crystal; symmetry; method; result; experimental value
BeGa2O4; P21/m; r²SCAN; "ρ 4.49 g/cm^3; E_hull (compound itself excluded from the hull) 55 meV per atom; atomization energy per atom 5.26 eV atom⁻¹"; -
olivine-type magnesium thioaluminate; -; r²SCAN+rVV10; "ρ 2.57 g/cm^3; E_hull (compound itself excluded from the hull) -28 meV per atom; atomization energy per atom 4.50 eV atom⁻¹"; -
Pt4Ni5; I4/mmm; r²SCAN; "ρ 15.41 g/cm^3; E_hull (compound itself excluded from the hull) 24 meV per atom; atomization energy per atom 5.21 eV atom⁻¹; N(EF) 1.22 per eV per atom"; -
CuGeSiAs3; Cm; HSE06; "ρ 5.04 g/cm^3; E_hull (compound itself excluded from the hull) 10 meV per atom"; -
VMg5O6; C2/m; r²SCAN+U; "ρ 3.93 g/cm^3; E_hull (compound itself excluded from the hull) 10 meV per atom"; -
Mo16PtMg7O32; P1; r²SCAN+U; "ρ 5.86 g/cm^3; E_hull (compound itself excluded from the hull) 71 meV per atom"; -
ZrHf3N; P2/m; r²SCAN+rVV10; "ρ 11.53 g/cm^3; E_hull (compound itself excluded from the hull) 8 meV per atom; atomization energy per atom 7.04 eV atom⁻¹; N(EF) 0.49 per eV per atom"; -
NdGaSb2; I-42d; r²SCAN; "ρ 7.07 g/cm^3; E_hull (compound itself excluded from the hull) 71 meV per atom; N(EF) 0.23 per eV per atom"; NdGaSb2 (tetragonal, I41/amd): density = 7.209 g/cm³ (single crystal, calculated from X-ray cell)
Ru19Er5P12; P-62m; r²SCAN; "ρ 9.86 g/cm^3; E_hull (compound itself excluded from the hull) -37 meV per atom; N(EF) 0.41 per eV per atom"; -
AgCaO2; C2/m; r²SCAN; "ρ 5.60 g/cm^3; E_hull (compound itself excluded from the hull) -12 meV per atom; atomization energy per atom 4.39 eV atom⁻¹"; -
Bi8Ir7SiO32; P1; r²SCANh; "ρ 9.93 g/cm^3; E_hull (compound itself excluded from the hull) 83 meV per atom"; -
Sn2ZnMgAs4; I-4; r²SCAN+rVV10; "ρ 4.98 g/cm^3; E_hull (compound itself excluded from the hull) 8 meV per atom; atomization energy per atom 3.15 eV atom⁻¹"; -
A15 IrTi3; -; r²SCAN; "ρ 8.90 g/cm^3; E_hull (compound itself excluded from the hull) -29 meV per atom; atomization energy per atom 5.91 eV atom⁻¹; N(EF) 0.94 per eV per atom"; -
InNaS2; R-3m; r²SCAN+rVV10; "ρ 4.06 g/cm^3; E_hull (compound itself excluded from the hull) -81 meV per atom; atomization energy per atom 3.60 eV atom⁻¹"; -
Hf2GaGe; P21/m; r²SCAN; "ρ 11.39 g/cm^3; E_hull (compound itself excluded from the hull) -16 meV per atom; atomization energy per atom 5.56 eV atom⁻¹; N(EF) 0.35 per eV per atom"; -
SnPd2Li4; R-3m; r²SCAN+rVV10; "ρ 5.48 g/cm^3; E_hull (compound itself excluded from the hull) 47 meV per atom; atomization energy per atom 3.11 eV atom⁻¹; N(EF) 0.32 per eV per atom"; -
Ta2Ni2Mg2O9; P-3c1; r²SCAN+U; "ρ 6.97 g/cm^3; E_hull (compound itself excluded from the hull) 20 meV per atom"; -
Co7Si16Sb; Fm-3m; r²SCAN; "ρ 5.07 g/cm^3; E_hull (compound itself excluded from the hull) 125 meV per atom; atomization energy per atom 4.82 eV atom⁻¹; N(EF) 0.16 per eV per atom"; -
Ga2Co5Mn; R-3m; r²SCAN; "ρ 8.80 g/cm^3; E_hull (compound itself excluded from the hull) -26 meV per atom; atomization energy per atom 4.26 eV atom⁻¹; N(EF) 0.33 per eV per atom"; -
Ta2AgTe4; Pm; r²SCAN; "ρ 8.86 g/cm^3; E_hull (compound itself excluded from the hull) 20 meV per atom; atomization energy per atom 4.30 eV atom⁻¹; N(EF) 0.40 per eV per atom"; -
τ-Ni21Hf2B6; -; r²SCAN; "ρ 9.58 g/cm^3; E_hull (compound itself excluded from the hull) -13 meV per atom; atomization energy per atom 5.45 eV atom⁻¹; N(EF) 0.66 per eV per atom"; -
Li24FeNb7O32; R3m; r²SCAN; "ρ 3.94 g/cm^3; E_hull (compound itself excluded from the hull) 6 meV per atom; atomization energy per atom 5.32 eV atom⁻¹"; -
orthorhombic CoLa2O4; -; r²SCAN; "ρ 6.90 g/cm^3; E_hull (compound itself excluded from the hull) 28 meV per atom; atomization energy per atom 6.37 eV atom⁻¹"; -
SnZnCu2Te2Se2; C2; r²SCAN; "ρ 5.83 g/cm^3; E_hull (compound itself excluded from the hull) 35 meV per atom; atomization energy per atom 3.13 eV atom⁻¹"; -